[DFT (r2SCAN)] InGaZnO4 in a low-density amorphous state at 5.53 g/cm³, Zn atom (bonded to 4 O; 3.66 Å from the defect) at an O vacancy holding one H (charge +1; as H on metal; the missing O was bonded to 2 In and 1 Zn; nearest metals In at 1.9 Å, In at 2.0 Å, In at 3.2 Å, Zn at 3.4 Å and In at 3.4 Å) (remark: such values missed their lab check; a learned potential made the glass; includes a lasting rearrangement of the glass; the sign means little, as η is near 1): ⁶⁷Zn NQCC (C_Q) = -10.6 MHz, quadrupolar asymmetry parameter ηQ = 0.96